crystal; space group; theory; cell volume per atom [A^3/atom]
SrIn2N2; P6_3/mmc; DFT (r2SCAN); 18